Simulation summary

[DFT (r2SCAN)] Cd4Hg3S5Se2 [Cm], Sb replacing Se (Sb_Se) (next to 3 Cd and 1 Hg), on 1 of 6 sublattice sites: substitutional energy = 2.23 eV